Q: What does r2SCAN give for a substitutional Ru impurity at the Fe site in cubic SrFeO3 (on 1 of 7 sublattice sites)?
A: The DOS within ~0.4 eV of EF is 0.172 states/eV per atom, the spin polarization near the Fermi level is 5.34 %, the total spin magnetic moment of the cell is 26.89 μ_B and the largest local spin magnetic moment μ_spin is 3.345 μ_B.

Task: estimate the r2SCAN result for Cu3AsTe4 (Pmn2_1).
Answer: DOS within ~0.4 eV of EF 0.399 states/eV per atom

Task: estimate the r2SCAN result for W substituting for Ti (site 2 of 3) in Ti10Ga6N (P-31m) (1 in 20).
Answer: DOS within ~0.4 eV of EF 0.812 states/eV per atom

Q: What does rMS-RPBEl give for Hf3PdNiAuAl3 (P3)?
A: The DOS within ~0.4 eV of EF is 0.528 states/eV per atom.

Q: What does SOGGA11 give for a neutral Fe vacancy in FeCoPt2 (I4/mmm) (32-atom cell)?
A: The DOS within ~0.4 eV of EF is 1.045 states/eV per atom, the spin polarization near the Fermi level is -43.69 %, the total spin magnetic moment of the cell is 41.21 μ_B and the largest local spin magnetic moment μ_spin is 3.010 μ_B.

Q: What does LDA give for a neutral vacant Se site (site 2 of 3) in La8Ge3Se5 (R-3m) (periodic cell with 32 atoms)?
A: The DOS within ~0.4 eV of EF is 0.408 states/eV per atom.

Q: What does HSE06 give for Zr substituting for La in La3Pd2CuAl3 (P31m) (1 in 9)?
A: The DOS within ~0.4 eV of EF is 0.435 states/eV per atom.

Q: What does PBEsol give for a substitutional Cd impurity at the Mg site (site 2 of 3) in Mg6LaCu2 (P4/mmm) (on 1 of 24 sublattice sites)?
A: The DOS within ~0.4 eV of EF is 0.541 states/eV per atom.

Q: What does HISS give for a substitutional Sn impurity at the Ga site in NbCr4Ga (F-43m) (on 1 of 4 sublattice sites)?
A: The DOS within ~0.4 eV of EF is 0.354 states/eV per atom.

Task: estimate the HSE06 result for a substitutional As impurity at the Mo site in A15 Mo3Al (Pm-3n) (on 1 of 24 sublattice sites).
Answer: DOS within ~0.4 eV of EF 0.379 states/eV per atom

Task: estimate the r2SCAN result for a substitutional Hf impurity at the Lu site in LuPtAl (Pnma) (on 1 of 8 sublattice sites).
Answer: DOS within ~0.4 eV of EF 0.460 states/eV per atom

Task: estimate the r2SCAN result for a neutral Cr vacancy in MnCr2TeO8 (Cmmm) (24-atom cell) (remark: not the ground state).
Answer: DOS within ~0.4 eV of EF 0.199 states/eV per atom, total spin magnetic moment of the cell 12 μ_B and largest local spin magnetic moment μ_spin 2.672 μ_B

Task: estimate the LDA result for SbAs3 (Fdd2).
Answer: DOS within ~0.4 eV of EF 0.139 states/eV per atom

Q: What does r2SCAN give for a substitutional Fe impurity at the W site in D019 WIr3 (on 1 of 6 sublattice sites)?
A: The DOS within ~0.4 eV of EF is 0.482 states/eV per atom, the spin polarization near the Fermi level is -0.37 %, the total spin magnetic moment of the cell is 4.704 μ_B and the largest local spin magnetic moment μ_spin is 3.510 μ_B.

Q: What does r2SCAN give for a substitutional Cd impurity at the Zn site in Sc2RuZn4 (P4/nmm) (on 1 of 16 sublattice sites)?
A: The DOS within ~0.4 eV of EF is 0.251 states/eV per atom.

Task: estimate the PBEsol result for a neutral Al vacancy (next to 1 Al and 2 Ge) in La2Al2Ge (Cmcm) (30-atom cell).
Answer: DOS within ~0.4 eV of EF 0.744 states/eV per atom

Q: What does BLYP give for Ta3CN2 (P-6m2)?
A: The DOS within ~0.4 eV of EF is 0.380 states/eV per atom.

Q: What does SOGGA give for a substitutional Sr impurity at the La site in LaAuSi (P-6m2) (on 1 of 8 sublattice sites)?
A: The DOS within ~0.4 eV of EF is 0.668 states/eV per atom.

Task: estimate the r2SCAN result for a neutral vacant Sr site in Sr2ZrAlO6 (Fm-3m) (periodic cell with 30 atoms).
Answer: DOS within ~0.4 eV of EF 0.633 states/eV per atom

Q: What does rev-vdW-DF2 give for a substitutional Pd impurity at the Ir site in CaZrIr4Si4 (P4/mmm) (on 1 of 12 sublattice sites)?
A: The DOS within ~0.4 eV of EF is 0.331 states/eV per atom.

Task: estimate the v2-sregTM result for Au substituting for Zr (6-fold site) in Zr3AlC2 MAX phase (P63/mmc) (1 in 24).
Answer: DOS within ~0.4 eV of EF 0.359 states/eV per atom

Task: estimate the GAM result for MoPd6Zn (P4/mmm).
Answer: DOS within ~0.4 eV of EF 0.651 states/eV per atom

Q: What does HSE06 give for Sc4AsBi3 (Cmmm)?
A: The DOS within ~0.4 eV of EF is 0.141 states/eV per atom.

Q: What does SOGGA give for a neutral vacant In site in Ti2InN (R3m) (periodic cell with 28 atoms)?
A: The DOS within ~0.4 eV of EF is 0.636 states/eV per atom.

Task: estimate the r2SCAN result for V9Te8 (P1) (remark: doubtful: the cells may differ in a second way, such as a distortion that only some of them made, so their differences needn't come from the stated change).
Answer: DOS within ~0.4 eV of EF 0.646 states/eV per atom

Q: What does PBEsol give for a neutral vacant Pd site in PdZn3 (C2/m) (periodic cell with 32 atoms)?
A: The DOS within ~0.4 eV of EF is 0.297 states/eV per atom.

Q: What does HSE06 give for Ga substituting for In (site 2 of 3) in La3In5 (Cmcm) (10% Ga)?
A: The DOS within ~0.4 eV of EF is 0.580 states/eV per atom.

Task: estimate the r2SCAN result for TiTaGe (I4/mmm).
Answer: DOS within ~0.4 eV of EF 0.569 states/eV per atom

Q: What does HISS give for TiSn3SAsSe6 (Cm) (close dopant pair)?
A: The DOS within ~0.4 eV of EF is 0.166 states/eV per atom.

Task: estimate the optB86b-vdW result for a substitutional Cd impurity at the Co site in CaF2-type CoSi2 (on 1 of 16 sublattice sites).
Answer: DOS within ~0.4 eV of EF 0.328 states/eV per atom

Q: What does HSE06 give for a neutral vacant Ca site in Ca3Mg4 (P6_3/m) (periodic cell with 28 atoms)?
A: The DOS within ~0.4 eV of EF is 0.616 states/eV per atom.

Task: estimate the LAK result for a neutral Ti-on-Be antisite (12-fold site) in Be12Ti (C2/m) (periodic cell with 26 atoms).
Answer: DOS within ~0.4 eV of EF 0.204 states/eV per atom